Calculations on A15 V3Co with r2SCAN yield a largest phonon frequency in the Brillouin zone of 378 cm^-1, a mean phonon frequency of 234 cm^-1, a Debye temperature ΘD based on the mean phonon frequency ⟨ω⟩ of 449 K, a max. phononic bandgap width of 0 cm^-1, a ZPE of 43.6 meV atom⁻¹ and a heat capacity per unit mass at constant volume and 298 K of 0.422 J/g·K.
Calculations on monoclinic Ag2 F8 Mg1 (P2_1/c) with r2SCAN yield a largest phonon frequency in the Brillouin zone of 646 cm^-1, a highest longitudinal-optic mode frequency at the Brillouin zone centre of 646 cm^-1, a mean phonon frequency of 285 cm^-1, a Debye temperature ΘD based on the mean phonon frequency ⟨ω⟩ of 547 K, a max. phononic bandgap width of 39 cm^-1 and a ZPE of 53.0 meV atom⁻¹.
With r2SCAN, we obtain for SrSc2O4 (Cmcm) a largest phonon frequency in the Brillouin zone of 703 cm^-1, a highest longitudinal-optic mode frequency at the Brillouin zone centre of 703 cm^-1, a mean phonon frequency of 331 cm^-1, a Debye temperature ΘD based on the mean phonon frequency ⟨ω⟩ of 636 K, a max. phononic bandgap width of 0 cm^-1 and a ZPE of 61.6 meV atom⁻¹.
Calculations on CsRbTeSe (P3m1) with r²SCAN+rVV10 yield a largest phonon frequency in the Brillouin zone of 221 cm^-1, a highest longitudinal-optic mode frequency at the Brillouin zone centre of 216 cm^-1, a mean phonon frequency of 76 cm^-1, a Debye temperature ΘD based on the mean phonon frequency ⟨ω⟩ of 146 K, a max. phononic bandgap width of 94 cm^-1 and a ZPE of 14.1 meV atom⁻¹.